F⁻ attack on a Si(OH)3-OSi(OH)3 cluster representing SiO2 with Si–O bond rupture in aqueous medium, no further explicit waters, etchant at 1 mol/L, associative path by ωB97M-V/C-PCM//B3LYP-D4 (remark: this method missed its lab check; with so few waters the separated reactants lie too high, so the etchant seems too reactive) → Gibbs energy of the reactant complex relative to the separated reactants (25 °C) -64.1 kJ/mol, Gibbs energy of the first transition state relative to the separated reactants (Si-F forms, 25 °C) -37.3 kJ/mol, Gibbs energy of the intermediate relative to the separated reactants (adduct, 25 °C) -60.0 kJ/mol, Gibbs energy of the second transition state relative to the separated reactants (Si-O breaks, 25 °C) -22.3 kJ/mol, Gibbs energy of the product complex relative to the separated reactants (25 °C) -30.9 kJ/mol
Ge(100)-(2×1), with one H on each dimer atom, band of the Mo-Cl stretch of Cl bonded to Mo (mixed with the skeletal bend at Mo bonded to Cl, Ge and two O; one mode per cell) at the reacting site after the step Ge-H* + MoO2Cl2 → Ge-MoO2Cl* + HCl, 1.3 nm² cell by DFT (PBEsol) (remark: the product may have lower forms) → mean length of the stretching bonds 2.256 Å
amorphous Si3N4 with 4.3 F and 4.3 NH per nm², (dimethylamino)trimethylsilane adsorbed, 1.16 nm² cell, gas at 10 Pa by transition-state theory on HSE06-D3(BJ)//r2SCAN+rVV10 (remark: not checked against measurements; one patch of a glass that a learned potential made; the slab has a lower form) → log10 of the equilibrium fractional coverage by the intact molecule, ignoring reactions (250 °C) -6.6
reaction of adsorbed Al(CH3)2 with adsorbed RuCl2(CO)3 to form adsorbed Al(CH3)2Cl and RuCl(CO)3 on Ru(0001) by RPBE//rev-vdW-DF2 (remark: only an estimate, as no saddle converged) → activation barrier from the separately adsorbed reactants 0.58 eV